Calculated properties

compound & space group & case & method & remark & result \\
\hline
Ti2IrAu2 & I4/mmm & no spin & r2SCAN+rVV10 & - & theoretical energy gap 0.0 eV \\
NbO2Br & No. 11 & - & r2SCAN+D4 & - & magnetic moment per atom 0.0 μ_B/atom \\
B2 HfRh & - & - & r2SCAN+rVV10 & - & D_calc 13.71 g/cm^3; ΔE vs. competing phases 66 meV atom⁻¹; cohesion energy 7.13 eV/atom; Fermi-level density of states 0.86 per eV per atom \\
Cs5GdO4 & No. 2 & - & DFT (r2SCAN) & - & ΔEf -1.8 eV/atom \\
AcRh3B & Pm-3m & (111) surface & r2SCAN+rVV10 & - & γ_surf 1.9 J/m2 \\
Cs2Pd3Bi & R-3m & (10-11) surface & DFT (r2SCAN) & - & work function 1.6 eV \\
KBrCl2 & Pnma & - & r2SCAN+rVV10 & - & D_calc 2.85 g/cm^3; ΔE vs. competing phases -56 meV atom⁻¹; cohesion energy 2.53 eV/atom \\
K6Zn2O5 & No. 12 & - & DFT (r2SCAN) & - & ΔEf -1.4 eV/atom \\
GaAs on Si at +1% strain, cation first & - & - & r2SCAN & positive if it keeps its carrier in the second material & valence band offset (VBO) 0.268 eV; conduction-band offset ΔEc 0.155 eV \\
Cs2Pt & No. 194 & - & DFT (PBE) & - & magnetic moment per atom 0.0 μ_B/atom \\
Pd7TlH & No. 216 & - & DFT (r2SCAN) & - & ΔEf -0.1 eV/atom \\
Rb2SbCl6 & No. 123 & - & hybrid DFT (HSE06) & - & theoretical min. direct gap 1.16 eV; D_calc 2.89 g/cm^3; ΔE vs. competing phases 3 meV atom⁻¹ \\